Relaxed structures from a DFT study of these cases:
- an O vacancy with 2 N in place of 2 O beside it near the interface of amorphous Al2O3 on amorphous SiO2
- an O vacancy near the interface of amorphous Al2O3 on amorphous SiO2

They can include metastable forms and reference structures, such as a clean host or a free molecule. Learned potentials proposed many of the starting structures, and made any amorphous part.

A periodic cell (Al52N2O145Si35, charge -1, net moment 1 μB), relaxed in r2SCAN:
234
Lattice="11 0 0 0 11 0 0 0 24.3453" pbc="T T T"
Al 5.198 1.08 0.102
Al 2.256 8.394 0.094
Al 2.343 3.004 0.245
O 0.921 1.992 0.339
O 2.744 6.396 0.283
O 4.057 8.753 0.338
Si 7.033 7.533 0.361
Si 8.754 5.214 0.476
O 2.223 10.314 0.544
O 3.954 2.274 0.554
Al 5.81 4.945 0.623
Al 0.731 0.248 0.691
Al 10.389 2.872 0.805
O 9.32 1.571 1.099
O 7.447 4.418 1.106
O 5.926 6.647 1.225
Al 9.753 7.733 1.377
O 8.014 8.336 1.409
Al 3.66 10.073 1.567
O 4.984 0.223 1.679
O 9.421 6.014 1.751
O 1.772 8.046 1.774
O 2.467 3.79 1.867
O 5.257 4.236 2.124
Al 2.273 6.351 2.055
Al 4.004 3.06 2.249
O 10.853 3.598 2.317
Al 8.344 1.3 2.458
O 0.501 10.9 2.453
O 10.392 8.586 2.711
O 7.356 10.875 2.737
Al 1.119 9.219 2.948
O 6.894 2.293 2.972
Al 6.953 4.141 2.955
Al 5.346 6.848 3.005
O 5.701 8.534 3.009
Al 7.322 9.146 2.992
O 1.043 5.638 3.053
O 2.917 9.968 3.148
Al 5.783 0.885 3.176
Al 10.213 5.126 3.165
O 3.608 6.464 3.291
Al 1.307 3.796 3.406
O 8.625 4.131 3.515
O 4.281 2.014 3.622
Al 0.21 0.932 3.836
O 9.471 1.436 3.863
O 1.504 2.071 4.003
O 6.349 5.678 3.959
O 9.81 6.405 4.32
O 8.282 8.581 4.321
O 2.756 4.08 4.497
Al 10.042 8.133 4.487
O 0.86 8.577 4.616
Al 3.732 10.359 4.636
O 5.414 10.95 4.648
Al 9.365 3.034 4.728
O 10.863 4.039 4.802
Al 3.038 5.747 4.928
Al 3.087 2.352 5.017
O 0.094 10.964 5.348
O 3.405 8.864 5.529
O 2.861 0.563 5.584
Al 9.143 5.667 5.731
Al 6.184 6.081 5.806
O 5.984 7.924 5.945
O 8.004 10.513 5.903
O 8.546 4.023 6.04
O 4.41 5.715 5.973
Al 1.787 8.252 6.049
Al 6.416 0.25 6.144
Al 9.494 0.449 6.09
Al 7.839 8.488 6.134
O 10.008 2.142 6.192
O 1.999 6.533 6.206
O 7.84 6.614 6.301
O 9.768 8.23 6.37
Al 1.441 0.078 6.52
O 6.819 1.852 6.559
Al 4.669 8.715 6.69
O 3.631 2.894 6.779
Al 10.763 3.773 6.774
O 10.409 5.563 6.946
O 6.195 4.645 6.981
Al 7.339 3.363 7.136
O 5.444 10.234 7.171
O 1.426 4.06 7.346
Al 4.489 4.436 7.389
O 1.68 9.52 7.372
O 1.251 1.375 7.649
O 9.792 0.14 7.804
Al 10.094 7.153 7.812
Al 2.344 2.724 8.039
Al 1.715 5.704 7.978
O 7.539 9.022 8.011
O 0.771 7.197 8.421
O 4.127 8.585 8.385
O 10.283 3.176 8.527
O 3.431 5.465 8.528
Al 10.724 1.425 8.656
Al 5.857 9.345 8.794
Al 8.912 9.963 8.76
O 7.733 3.503 8.892
O 8.945 6.051 8.892
Al 2.568 9.275 8.963
O 4.86 3.625 9.116
O 9.612 8.397 9.137
Al 9.255 4.353 9.378
Al 8.089 7.486 9.541
O 2.09 2.663 9.792
O 6.352 7.933 9.841
O 2.861 10.789 9.825
O 5.577 10.798 9.781
O 1.159 5.302 9.9
Al 6.374 3.661 9.961
N 0.145 0.535 10.179
Al 4.2 5.081 10.168
Al 0.669 7.004 10.235
O 2.099 8.131 10.344
N 8.422 10.871 10.276
Al 1.8 1.115 10.709
O 6.009 5.197 10.712
Al 6.857 0.542 10.764
Al 4.251 10.686 11.045
Al 1.504 3.968 11.097
O 9.53 4.283 11.083
O 4.188 6.69 11.099
Si 9.867 0.088 11.189
O 6.615 2.364 11.211
O 8.056 6.978 11.249
Al 6.111 6.927 11.337
O 3.341 4.117 11.54
O 10.616 7.501 11.511
Si 3.166 7.853 11.608
O 3.989 9.174 11.811
O 3.191 0.827 12.01
O 0.961 2.382 12.015
O 5.829 0.032 12.118
O 9.547 1.3 12.285
Si 9.257 7.291 12.322
O 1.066 5.047 12.459
Si 9.241 4.489 12.655
Si 6.647 2.905 12.829
O 7.699 4.071 12.939
O 2.288 7.375 12.865
O 6.148 7.66 12.932
Si 10.707 2.126 13.065
O 5.25 3.586 13.216
Si 3.675 3.898 13.159
O 9.379 5.972 13.245
O 8.671 8.444 13.313
Si 1.786 5.967 13.531
O 10.126 3.522 13.575
Si 6.081 0.244 13.705
Si 3.226 1.015 13.651
O 6.956 1.62 13.765
O 2.979 2.602 13.862
Si 7.151 8.393 13.94
O 3.175 5.188 13.988
O 4.627 0.556 14.313
O 6.791 9.959 14.311
O 2.148 0.066 14.372
O 10.986 1.348 14.447
O 0.837 6.316 14.786
Si 0.97 0.521 15.389
O 7.126 7.65 15.376
O 0.226 10.302 16.1
Si 0.066 6.441 16.187
O 9.858 5.381 16.44
O 10.407 7.911 16.396
O 1.632 1.435 16.532
Si 6.889 7.725 16.961
Si 10.688 9.272 17.215
O 5.449 7.076 17.339
O 1.153 6.21 17.352
O 7.028 9.309 17.425
O 8.165 1.089 17.576
O 7.883 6.662 17.663
O 1.444 3.667 17.77
Si 8.922 5.437 17.772
O 8.252 3.933 17.891
O 3.152 8.003 17.852
Si 1.681 2.099 17.982
O 9.418 9.862 18.007
Si 7.948 10.507 18.1
Si 1.821 5.129 18.328
O 3.423 5.431 18.291
Si 4.207 6.866 18.321
O 0.737 8.976 18.395
Si 8.025 2.45 18.53
O 3.129 1.913 18.695
O 2.89 10.354 18.817
Si 2.259 8.884 18.854
O 0.602 1.369 18.979
O 9.813 5.907 19.048
O 6.512 2.269 19.118
O 7.272 10.767 19.568
Si 3.287 0.638 19.687
O 9.03 2.353 19.816
O 1.176 5.226 19.821
O 4.625 7.104 19.884
Si 6.305 0.979 20.1
O 4.79 0.475 20.152
O 2.343 8.221 20.331
Si 10.694 5.627 20.384
Si 0.664 1.121 20.604
O 2.229 0.788 20.926
O 9.759 4.55 21.143
Si 3.605 7.527 21.083
O 10.636 0.012 21.151
Si 9.649 2.968 21.196
O 0.191 2.474 21.344
O 10.938 6.713 21.526
O 6.603 1.449 21.588
O 3.188 6.263 21.982
O 4.353 8.603 22.023
O 9.808 8.843 22.165
O 8.767 2.526 22.468
Si 9.898 10.411 22.49
Si 10.938 7.812 22.705
O 8.395 10.969 22.722
Si 7.649 1.4 22.811
O 1.443 8.352 22.935
O 2.327 4.138 23.321
O 4.927 10.803 23.323
Si 3.263 5.434 23.363
Si 4.955 9.223 23.363
O 4.807 4.996 23.616
O 6.405 8.542 23.65
O 10.715 10.599 23.843
O 7.923 6.373 23.968
O 6.775 1.708 24.132
O 9.811 4.233 24.197
O 10.47 7.408 24.204

A periodic cell (Al52N2O145Si35), relaxed in r2SCAN:
234
Lattice="11 0 0 0 11 0 0 0 24.3453" pbc="T T T"
Al 5.22 1.079 0.092
Al 2.265 8.388 0.08
Al 2.353 2.994 0.228
O 0.926 1.991 0.341
O 2.761 6.389 0.279
Si 7.037 7.521 0.346
O 4.063 8.756 0.326
O 3.967 2.269 0.54
Si 8.768 5.208 0.485
O 2.22 10.312 0.533
Al 5.831 4.933 0.619
Al 0.726 0.245 0.677
Al 10.402 2.864 0.822
O 7.467 4.411 1.129
O 9.358 1.552 1.158
O 5.933 6.639 1.218
Al 9.76 7.728 1.359
O 8.018 8.329 1.392
Al 3.664 10.083 1.541
O 4.993 0.226 1.675
O 9.425 6.012 1.765
O 1.771 8.039 1.76
O 2.471 3.773 1.861
Al 2.277 6.349 2.041
O 5.27 4.228 2.123
Al 4.017 3.051 2.227
O 10.843 3.58 2.354
O 0.504 10.905 2.446
Al 8.353 1.29 2.492
O 10.394 8.591 2.692
O 7.363 10.869 2.745
Al 1.123 9.222 2.921
O 6.911 2.291 2.995
Al 6.962 4.138 2.963
O 1.052 5.63 3.049
Al 5.346 6.846 2.983
O 5.704 8.531 3.008
Al 7.325 9.136 2.967
O 2.921 9.969 3.125
Al 5.791 0.885 3.167
Al 10.221 5.128 3.173
O 3.609 6.467 3.284
Al 1.328 3.797 3.394
O 4.29 2.016 3.612
O 8.624 4.139 3.577
Al 0.229 0.935 3.823
O 9.46 1.408 3.946
O 1.511 2.079 4.01
O 6.345 5.682 3.954
O 9.836 6.413 4.328
O 8.287 8.573 4.3
O 2.766 4.089 4.501
Al 10.046 8.143 4.463
O 0.858 8.584 4.595
Al 3.744 10.363 4.602
O 5.423 10.954 4.643
Al 9.388 3.036 4.766
O 10.876 4.045 4.834
Al 3.042 5.759 4.916
Al 3.103 2.36 5.004
O 0.115 10.963 5.335
O 3.408 8.874 5.506
O 2.892 0.569 5.566
Al 9.157 5.685 5.733
Al 6.184 6.09 5.783
O 5.992 7.938 5.941
O 7.994 10.483 5.901
Al 9.487 0.443 6.015
O 4.406 5.75 5.981
Al 1.792 8.266 6.016
Al 6.415 0.246 6.133
O 8.621 4.025 6.114
Al 7.834 8.489 6.1
O 1.999 6.551 6.202
O 10.063 2.126 6.256
O 7.837 6.614 6.288
O 9.752 8.26 6.372
Al 1.473 0.084 6.486
O 6.876 1.834 6.563
Al 4.665 8.722 6.668
O 3.642 2.913 6.772
Al 10.769 3.835 6.758
O 6.194 4.63 6.94
O 10.435 5.622 6.953
Al 7.347 3.365 7.132
O 5.437 10.24 7.172
O 1.431 4.085 7.349
O 1.677 9.527 7.349
Al 4.485 4.463 7.374
O 1.299 1.38 7.625
O 9.763 0.136 7.758
Al 10.095 7.202 7.814
Al 2.361 2.755 8.028
Al 1.703 5.74 7.954
O 7.511 9.017 8.038
Al 10.703 1.494 8.446
O 0.769 7.238 8.437
O 4.107 8.586 8.367
O 10.285 3.234 8.512
O 3.414 5.487 8.529
Al 8.881 9.98 8.71
Al 5.812 9.342 8.787
O 7.725 3.522 8.892
O 8.937 6.096 8.884
Al 2.538 9.249 8.94
O 4.845 3.647 9.105
O 9.596 8.451 9.164
Al 9.243 4.396 9.351
Al 8.06 7.522 9.531
O 2.082 2.688 9.786
O 2.776 10.765 9.841
O 5.502 10.795 9.776
Al 6.358 3.692 9.946
O 1.13 5.324 9.919
O 6.326 7.97 9.872
N 0.093 0.657 10.075
Al 4.179 5.101 10.165
Al 0.658 7.021 10.246
N 8.356 10.967 10.243
O 2.089 8.138 10.351
Al 1.79 1.15 10.679
O 5.989 5.218 10.706
Al 6.741 0.572 10.752
Si 9.74 0.513 10.95
Al 1.484 3.986 11.093
O 9.501 4.234 11.056
O 4.175 6.703 11.111
Al 4.186 10.663 11.057
O 6.575 2.374 11.191
O 8.043 6.98 11.236
Al 6.095 6.939 11.35
O 3.314 4.136 11.541
O 10.597 7.547 11.512
Si 3.137 7.847 11.625
O 3.938 9.176 11.863
O 3.166 0.846 11.994
O 0.929 2.354 12.012
O 5.787 0.018 12.116
Si 9.24 7.285 12.314
O 9.684 1.048 12.447
O 1.019 4.993 12.494
Si 9.199 4.473 12.622
Si 6.602 2.92 12.819
O 2.225 7.344 12.845
O 7.645 4.094 12.891
O 6.148 7.665 12.944
Si 10.764 2.104 13.151
O 5.208 3.579 13.222
Si 3.636 3.907 13.163
O 9.374 5.95 13.21
O 8.667 8.453 13.294
O 10.021 3.449 13.536
Si 1.739 5.947 13.547
Si 3.205 1.023 13.642
Si 6.063 0.248 13.701
O 6.955 1.62 13.716
O 2.933 2.606 13.848
O 3.142 5.192 13.996
Si 7.151 8.4 13.952
O 2.125 0.058 14.341
O 4.613 0.587 14.303
O 6.786 9.972 14.301
O 0.067 1.461 14.578
O 0.792 6.31 14.79
O 7.154 7.667 15.386
Si 1.024 0.514 15.45
O 0.216 10.306 16.099
Si 0.05 6.433 16.211
O 9.837 5.379 16.449
O 10.414 7.912 16.419
O 1.77 1.348 16.593
Si 6.895 7.728 16.976
Si 10.693 9.277 17.234
O 1.154 6.175 17.349
O 5.447 7.079 17.319
O 7.033 9.31 17.44
O 8.164 1.085 17.591
O 7.879 6.66 17.681
O 1.491 3.628 17.753
Si 8.91 5.427 17.791
O 3.148 7.992 17.841
O 8.241 3.924 17.906
Si 1.741 2.07 18.025
O 9.424 9.863 18.023
Si 7.952 10.506 18.124
Si 1.836 5.098 18.322
O 3.433 5.421 18.281
Si 4.21 6.861 18.309
O 0.758 9.002 18.398
Si 8.021 2.442 18.551
O 3.166 1.91 18.784
O 2.938 10.341 18.837
Si 2.279 8.882 18.857
O 0.633 1.343 18.99
O 6.509 2.253 19.137
O 9.815 5.887 19.058
O 7.286 10.762 19.596
Si 3.312 0.608 19.743
O 9.035 2.345 19.831
O 1.181 5.185 19.81
O 4.636 7.102 19.869
Si 6.317 0.972 20.132
O 4.811 0.446 20.222
O 2.349 8.202 20.325
Si 10.707 5.601 20.385
Si 0.674 1.087 20.617
O 2.228 0.728 20.962
Si 3.618 7.519 21.073
Si 9.672 2.947 21.21
O 9.782 4.529 21.162
O 10.623 10.993 21.15
O 0.214 2.45 21.346
O 10.96 6.698 21.512
O 6.626 1.473 21.609
O 3.212 6.258 21.98
O 4.355 8.608 22.01
O 9.803 8.818 22.17
O 8.815 2.493 22.497
Si 9.89 10.388 22.489
Si 10.943 7.79 22.696
O 8.386 10.943 22.73
Si 7.672 1.389 22.827
O 1.441 8.344 22.931
O 2.337 4.136 23.314
Si 4.964 9.219 23.348
O 4.948 10.8 23.322
Si 3.281 5.425 23.357
O 4.821 4.979 23.618
O 6.409 8.524 23.633
O 10.704 10.585 23.844
O 7.927 6.35 23.969
O 6.806 1.701 24.155
O 9.828 4.223 24.22
O 10.474 7.369 24.194

A periodic cell (Al52N2O145Si35, charge +1, net moment 1 μB), relaxed in r2SCAN:
234
Lattice="11 0 0 0 11 0 0 0 24.3453" pbc="T T T"
Al 5.232 1.08 0.088
Al 2.274 8.38 0.078
Al 2.362 2.992 0.221
O 2.77 6.387 0.285
Si 7.044 7.513 0.341
O 4.069 8.754 0.328
O 0.933 1.996 0.363
O 3.969 2.26 0.54
Si 8.784 5.204 0.494
O 2.22 10.31 0.538
Al 5.853 4.921 0.623
Al 0.73 0.246 0.669
Al 10.415 2.86 0.854
O 9.392 1.547 1.237
O 7.491 4.408 1.16
O 5.942 6.632 1.22
Al 9.769 7.73 1.353
O 8.024 8.323 1.391
Al 3.677 10.093 1.528
O 5.013 0.232 1.682
O 9.436 6.013 1.777
O 1.772 8.035 1.762
O 2.481 3.772 1.864
Al 2.284 6.349 2.04
O 5.289 4.211 2.127
Al 4.03 3.043 2.215
O 10.84 3.572 2.405
O 0.507 10.912 2.447
Al 8.373 1.291 2.553
O 10.396 8.601 2.685
O 7.381 10.874 2.777
Al 1.132 9.23 2.907
O 6.94 2.297 3.043
Al 6.976 4.144 2.979
Al 5.35 6.853 2.97
O 5.712 8.537 3.007
Al 7.333 9.136 2.952
O 1.063 5.625 3.064
O 2.93 9.984 3.117
Al 5.808 0.893 3.172
Al 10.232 5.14 3.175
O 3.614 6.474 3.289
Al 1.358 3.801 3.389
O 4.304 2.019 3.612
O 8.632 4.16 3.654
Al 0.262 0.946 3.816
O 6.346 5.689 3.949
O 1.534 2.089 4.018
O 9.471 1.398 4.055
O 9.858 6.429 4.329
O 8.296 8.607 4.304
O 2.777 4.1 4.512
Al 10.053 8.161 4.452
O 0.858 8.6 4.588
Al 3.762 10.386 4.584
O 5.447 10.966 4.658
Al 9.403 3.047 4.83
O 10.897 4.027 4.901
Al 3.054 5.77 4.916
Al 3.13 2.375 5.004
O 0.167 10.986 5.34
O 3.419 8.902 5.493
O 2.93 0.588 5.575
Al 9.159 5.703 5.721
Al 6.181 6.094 5.763
O 5.988 7.943 5.915
Al 9.527 0.405 5.987
O 4.414 5.754 5.987
Al 1.81 8.292 5.992
O 8.011 10.48 5.991
Al 7.821 8.468 6.085
Al 6.421 0.261 6.153
O 8.688 4.035 6.193
O 2.027 6.585 6.216
O 7.832 6.613 6.261
O 10.068 2.095 6.4
O 9.736 8.305 6.383
Al 1.52 0.102 6.497
O 6.908 1.843 6.586
Al 4.674 8.736 6.652
O 3.665 2.933 6.774
Al 10.806 3.972 6.773
O 6.215 4.637 6.931
O 10.458 5.72 6.927
Al 7.363 3.379 7.155
O 5.453 10.242 7.191
O 1.689 9.535 7.342
O 1.468 4.142 7.368
Al 4.509 4.481 7.376
O 1.327 1.411 7.627
O 9.866 0.081 7.772
Al 10.11 7.257 7.824
Al 2.386 2.788 8.02
Al 1.758 5.798 7.966
O 7.473 8.93 8.035
Al 10.627 1.65 8.182
O 4.101 8.571 8.351
O 10.317 3.366 8.511
O 3.456 5.523 8.541
O 0.787 7.277 8.467
Al 8.829 9.959 8.589
Al 5.778 9.32 8.8
O 7.739 3.533 8.915
O 8.941 6.141 8.876
Al 2.52 9.195 8.93
O 4.858 3.658 9.104
O 9.587 8.504 9.175
Al 9.229 4.456 9.369
Al 8.048 7.555 9.538
O 2.118 2.693 9.782
O 5.423 10.778 9.779
O 1.17 5.344 9.932
O 6.316 8.003 9.924
O 2.704 10.716 9.862
N 0.021 0.865 10.006
Al 6.362 3.695 9.96
N 8.278 0.004 10.099
Al 4.2 5.118 10.175
Al 0.677 7.022 10.274
O 2.111 8.123 10.372
Al 1.849 1.149 10.644
Al 6.669 0.573 10.725
O 6.003 5.222 10.716
Si 9.594 0.591 10.85
Al 1.509 3.991 11.067
O 9.506 4.239 11.063
O 4.19 6.703 11.142
Al 4.159 10.615 11.091
O 6.555 2.361 11.19
O 8.048 6.978 11.236
Al 6.107 6.94 11.38
O 3.328 4.136 11.534
O 10.593 7.541 11.514
Si 3.132 7.822 11.664
O 0.852 2.257 11.912
O 3.896 9.164 11.945
O 3.168 0.845 11.98
O 5.792 10.981 12.114
O 9.55 1.117 12.331
Si 9.237 7.281 12.324
O 1.026 4.902 12.515
Si 9.201 4.465 12.632
Si 6.597 2.901 12.828
O 2.178 7.282 12.83
O 7.648 4.069 12.888
O 6.154 7.653 12.971
Si 10.702 2.058 13.104
O 5.199 3.549 13.235
Si 3.632 3.898 13.161
O 9.375 5.941 13.215
O 8.668 8.452 13.297
O 10.034 3.424 13.529
Si 3.197 1.018 13.64
Si 1.72 5.893 13.564
Si 6.064 0.231 13.703
O 6.963 1.597 13.708
O 2.881 2.598 13.8
O 3.143 5.174 14.005
Si 7.158 8.389 13.979
O 2.134 0.046 14.342
O 4.614 0.606 14.284
O 6.78 9.96 14.315
O 10.981 1.285 14.455
O 0.763 6.258 14.789
Si 0.988 0.471 15.422
O 7.175 7.655 15.404
O 0.242 10.253 16.107
Si 0.033 6.407 16.221
O 10.394 7.886 16.412
O 1.651 1.415 16.522
O 9.821 5.354 16.454
Si 6.894 7.717 16.995
Si 10.683 9.239 17.244
O 1.15 6.171 17.346
O 5.443 7.066 17.312
O 7.025 9.3 17.449
O 8.157 1.075 17.593
O 7.876 6.651 17.702
O 1.455 3.636 17.762
Si 8.898 5.409 17.801
O 3.142 7.969 17.843
O 8.22 3.913 17.903
Si 1.69 2.071 17.992
O 9.419 9.854 18.015
Si 7.947 10.497 18.13
Si 1.832 5.098 18.327
O 3.431 5.404 18.275
Si 4.209 6.843 18.307
O 0.736 8.945 18.413
Si 8.008 2.433 18.553
O 3.135 1.879 18.703
O 2.9 10.325 18.797
Si 2.266 8.857 18.854
O 0.6 1.333 18.965
O 6.497 2.245 19.136
O 9.816 5.861 19.059
O 7.28 10.756 19.601
Si 3.29 0.598 19.69
O 9.023 2.35 19.831
O 1.191 5.198 19.819
O 4.641 7.086 19.865
Si 6.297 0.961 20.124
O 4.787 0.438 20.177
O 2.36 8.202 20.332
Si 10.712 5.599 20.389
Si 0.657 1.075 20.593
O 2.218 0.731 20.918
Si 3.631 7.515 21.07
O 10.619 10.972 21.135
Si 9.666 2.948 21.207
O 9.798 4.529 21.179
O 0.201 2.429 21.341
O 10.956 6.711 21.504
O 6.592 1.454 21.609
O 3.227 6.261 21.99
O 4.369 8.605 22.006
O 9.79 8.816 22.197
O 8.791 2.508 22.49
Si 9.885 10.391 22.483
Si 10.94 7.788 22.697
O 8.383 10.953 22.722
Si 7.659 1.393 22.81
O 1.434 8.347 22.94
O 2.342 4.138 23.316
Si 4.972 9.213 23.345
O 4.95 10.794 23.333
Si 3.294 5.423 23.36
O 4.829 4.967 23.633
O 6.417 8.518 23.634
O 10.699 10.608 23.838
O 7.93 6.333 23.976
O 6.814 1.708 24.155
O 9.846 4.211 24.247
O 10.476 7.344 24.194

A periodic cell (Al52N2O145Si35, charge +2), relaxed in r2SCAN:
234
Lattice="11 0 0 0 11 0 0 0 24.3453" pbc="T T T"
Al 2.436 8.41 0.012
Al 5.378 0.973 0.128
Al 2.581 2.921 0.084
O 2.916 6.369 0.158
O 1.135 1.965 0.337
Si 7.179 7.44 0.263
Si 8.943 5.17 0.36
O 4.247 8.688 0.383
O 4.137 2.168 0.487
O 2.444 10.3 0.541
Al 6.056 4.847 0.551
Al 0.947 0.216 0.689
Al 10.593 2.841 0.707
O 9.458 1.597 0.89
O 7.709 4.345 1.119
O 6.122 6.558 1.193
Al 9.911 7.747 1.237
O 8.158 8.295 1.287
Al 3.852 10.018 1.593
O 2.743 3.764 1.706
O 9.541 6.021 1.651
O 1.924 8.03 1.689
O 5.141 0.208 1.764
Al 2.452 6.35 1.892
Al 4.242 2.943 2.145
O 5.494 4.124 2.052
Al 8.501 1.232 2.236
O 10.99 3.57 2.301
O 0.685 10.873 2.447
O 10.579 8.47 2.635
O 7.512 10.829 2.667
Al 7.489 9.095 2.847
Al 7.146 4.096 2.934
Al 10.396 5.142 2.922
O 1.228 5.58 2.909
Al 5.509 6.765 2.929
Al 1.289 9.21 2.876
O 7.153 2.263 3.042
Al 1.61 3.73 3.071
O 5.908 8.435 3.05
O 3.75 6.439 3.167
O 3.116 9.883 3.184
Al 5.993 0.85 3.26
O 9.662 1.434 3.546
O 4.463 2.036 3.646
O 8.832 4.152 3.739
Al 0.328 1.008 3.772
O 1.695 2.075 3.815
O 6.462 5.581 3.942
O 8.492 8.558 4.188
O 10.078 6.195 4.271
O 2.734 4.106 4.432
Al 10.27 7.942 4.377
O 1.013 8.613 4.555
Al 3.071 5.774 4.739
Al 3.889 10.356 4.681
Al 8.958 2.529 4.809
O 5.6 10.92 4.765
Al 3.154 2.378 4.971
O 0.136 0.038 5.323
Al 9.054 5.153 5.339
O 8.151 1.041 5.505
O 2.921 0.563 5.562
O 10.561 2.683 5.602
O 3.603 8.879 5.654
O 4.428 5.675 5.809
Al 6.217 5.921 5.809
Al 7.989 8.117 5.837
Al 9.475 0.025 5.958
O 8.167 3.652 6.02
Al 1.924 8.329 5.989
O 7.984 6.321 6.073
O 2.004 6.57 6.071
O 6.156 7.738 6.14
O 9.909 7.986 6.196
Al 6.616 0.292 6.281
Al 1.488 0.155 6.506
O 8.154 9.833 6.519
O 3.496 2.994 6.7
O 10.28 5.23 6.663
Al 4.855 8.649 6.844
Al 10.849 3.631 6.997
O 6.234 1.718 7.163
O 6.059 4.676 7.207
Al 7.033 3.207 7.267
Al 4.301 4.544 7.273
O 1.643 9.537 7.347
O 5.818 10.044 7.332
Al 9.865 6.745 7.547
O 9.945 0.104 7.704
O 1.348 1.396 7.742
O 1.407 4.085 7.683
Al 1.749 5.806 7.714
Al 8.863 9.79 8.16
Al 2.52 2.773 8.301
O 3.409 5.759 8.345
O 0.463 6.828 8.416
O 10.034 2.922 8.465
O 8.962 8.118 8.541
O 4.067 8.794 8.479
Al 10.819 1.323 8.685
O 8.81 5.7 8.796
Al 2.471 9.385 8.976
Al 5.73 9.566 9.037
O 7.357 3.353 9.084
O 4.154 3.534 9.093
O 7.661 10.385 9.307
Al 8.971 4.043 9.409
Al 7.904 7.079 9.471
O 6.323 7.955 9.64
Al 5.785 3.67 9.866
O 5.141 10.946 9.932
O 1.708 2.577 9.991
O 2.538 10.813 10.015
Al 3.597 5.271 10.171
Al 0.64 6.851 10.201
O 1.878 8.184 10.219
N 10.87 0.425 10.275
O 1.645 5.366 10.262
N 7.956 0.133 10.516
O 5.522 5.269 10.457
Al 6.31 0.792 10.919
Al 1.535 1.069 10.975
O 9.627 4.037 11.025
Si 9.493 0.41 11.118
O 3.943 6.849 11.103
O 10.237 7.375 11.091
O 7.757 6.673 11.165
Al 5.829 6.943 11.213
O 5.967 2.508 11.264
Al 1.387 3.859 11.325
Al 3.905 10.7 11.268
Si 2.819 7.905 11.604
O 3.197 4.053 11.735
O 3.531 9.223 12.043
Si 9.024 7.142 12.133
O 5.484 0.031 12.245
O 2.967 0.899 12.206
O 0.705 2.172 12.271
O 9.424 0.907 12.614
O 7.529 4.087 12.554
Si 9.136 4.36 12.553
O 1.762 7.239 12.604
O 0.754 4.802 12.675
O 5.992 7.822 12.741
Si 6.35 3.081 12.837
O 8.524 8.4 13.023
O 9.295 5.871 13.074
Si 10.493 1.961 13.363
Si 3.527 4.021 13.351
O 5.138 3.904 13.47
O 6.741 1.731 13.649
O 9.708 3.319 13.624
Si 1.452 5.934 13.564
Si 5.913 0.314 13.785
Si 7.038 8.465 13.786
Si 3.084 1.103 13.858
O 2.907 2.697 14.066
O 2.909 5.339 14.051
O 6.782 10.049 14.202
O 1.979 0.165 14.524
O 4.503 0.617 14.492
O 0.515 6.466 14.734
O 10.766 1.342 14.799
O 7.087 7.718 15.211
Si 0.865 0.521 15.654
Si 10.896 6.5 16.223
O 0.24 10.219 16.297
O 9.761 5.365 16.457
O 10.2 7.93 16.537
O 1.555 1.43 16.754
Si 6.861 7.819 16.822
O 1.134 6.292 17.218
O 5.352 7.341 17.152
O 7.111 9.386 17.287
Si 10.614 9.228 17.409
O 7.724 6.652 17.533
O 1.725 3.791 17.648
O 8.13 1.138 17.652
Si 8.795 5.471 17.773
O 3.18 8.378 17.933
O 8.164 3.966 17.989
Si 1.783 2.261 18.103
Si 7.929 10.546 18.138
Si 1.859 5.282 18.232
O 9.412 9.932 18.198
O 3.409 5.746 18.257
Si 4.211 7.165 18.256
Si 7.976 2.477 18.636
O 0.653 8.823 18.559
O 3.238 1.936 18.737
O 9.706 6.058 18.987
Si 2.167 8.973 19.039
O 0.685 1.815 19.227
O 6.487 2.252 19.27
O 2.491 10.519 19.274
O 7.2 10.716 19.585
O 1.1 5.268 19.671
O 4.769 7.305 19.793
Si 3.268 0.787 19.882
O 9.013 2.382 19.901
O 4.761 0.399 20.23
Si 6.277 0.92 20.193
Si 10.655 5.733 20.266
O 2.386 8.107 20.384
Si 0.769 1.413 20.815
Si 3.738 7.51 21.034
O 9.731 4.677 21.059
O 0.012 0.06 21.246
O 2.366 1.295 21.156
Si 9.539 3.119 21.259
O 10.986 6.813 21.389
O 6.591 1.294 21.712
O 0.007 2.551 21.672
O 3.44 6.169 21.867
O 4.37 8.576 22.073
O 9.92 8.95 22.148
O 8.491 2.874 22.468
Si 10.139 10.499 22.507
Si 0.024 7.85 22.608
O 8.718 0.24 22.668
Si 7.728 1.492 22.835
O 1.528 8.348 22.922
O 2.524 4.087 23.21
Si 3.47 5.378 23.264
Si 5.094 9.141 23.362
O 5.098 10.712 23.374
O 6.54 8.426 23.55
O 4.994 4.92 23.596
O 8.009 6.239 23.866
O 10.871 10.514 23.935
O 10.08 4.244 24.144
O 10.514 7.316 24.06
O 6.94 1.641 24.249
